Within HSE06, a complex of Ga-site Ge and Ga-site Fe in hexagonal GaN (charge 0, spin 2, about C1 symmetry, nucleus: Ga with 4 N at 1.90 to 2.00 Å, 3.17 Å from the atom with the most spin) (remark: the isotropic part lacks core polarization) is found to have an isotropic ⁶⁹Ga hyperfine coupling a of 8.01 MHz and an axial ⁶⁹Ga hyperfine coupling b (A∥ = a + 2b) of 0.55 MHz.